DFT results

According to a mean-field microkinetic model on r²SCAN+rVV10//rev-vdW-DF2 (worse than guessing on published processes), three-step thermal ALD of CoSi on cobalt/silicon-terminated CoSi(100) with Co(acac)2, Si$_{2}$Cl$_{6}$ and H$_{2}$ pulsed in that order (doses: 10 Pa for 2 s then 100 Pa for 10 s then 100 Pa for 10 s, with 5 s purges, acac: acetylacetonate) (remark: this model missed its lab check; growth from the precursor alone may be false; the model has no sink for the precursor's carbon, so any that stays limits growth; some by-products' volatility is assumed; the precursor may be bound too weakly, as this method favours another spin; the slab's lower magnetic state isn't used; self-limited growth, with solid SiC favoured) has a net Co gain per ALD cycle at a substrate temperature of 400 °C of 1.2 atoms/nm² and a net Si gain per ALD cycle at a substrate temperature of 400 °C of 1.2 atoms/nm².

According to a mean-field microkinetic model on rev-vdW-DF2 (worse than guessing on published processes), thermal atomic layer deposition of CoSi$_{2}$ from sequential pulses of Co(acac)2, SiH$_{4}$ and H$_{2}$ on the Si-terminated CoSi$_{2}$(111) surface (doses: 10 Pa for 2 s then 100 Pa for 10 s then 100 Pa for 10 s, with 5 s purges, acac: acetylacetonate) (remark: this model missed its lab check; growth from the precursor alone may be false; the model has no sink for the precursor's carbon, so any that stays limits growth; saturation is unsure, as dense layers rebuild the surface; no growth of CoSi2, with solid SiO2 favoured; that may be false, as this functional puts deposition too far uphill) has a net Co gain per ALD cycle at a substrate temperature of 100 °C of 0.00 atoms/nm², a net Si gain per ALD cycle at a substrate temperature of 100 °C of 0.00 atoms/nm², a net Co gain per ALD cycle at a substrate temperature of 200 °C of 0.00 atoms/nm² and a net Si gain per ALD cycle at a substrate temperature of 200 °C of 0.00 atoms/nm².